Task: estimate the hybrid DFT (HSE06) result for La4PtSeTeS (Imma) (remark: doubtful: it includes the strain energy of another functional's geometry).
Answer: energy of mixing from La4PtSeS2 and La4PtSeTe2 in the Imma structure 68.05 meV/atom